Compound & Symmetry & Method & Theoretical band gap [eV] \\
\hline
monoclinic ZnFeGe₂O₆ & C2/c & DFT-HSE06 & 1.42 \\